formula	symmetry	method	remark	ΔH_mix relative to Pb4MgS3Se2 (I4mm) and Pb4MgTe3Se2 (I4mm) [meV/atom]
Pb8Mg2TeS5Se4	Amm2, orthorhombic	PET-OMat-S (machine-learned potential)	doubtful: the cell and its end members may not have kept one structure	19.36